At the GGA-PBEsol level, NiCoRuSi6 (#156) shows a lattice constant a of 3.823 Å, a lattice constant c of 9.518 Å, a density of 5.337 g/cm³ and a mean distance to the nearest neighbour of 2.315 Å.